Simulation summary

DFT-r2SCAN predicts that a neutral Ni vacancy (site 1 of 2) in Sc$_{5}$PdNi$_{4}$ (space group P4/mmm) (40-atom cell) has a N(E) within ~0.4 eV of E$_{F}$ of 0.667 states/eV per atom.
r²SCAN+D4 gives Sr2OTe (space group Cmcm) a computed maximum gap around the Fermi energy of 2.044 eV and a computed electronic gap between occupied and empty levels of 2.044 eV.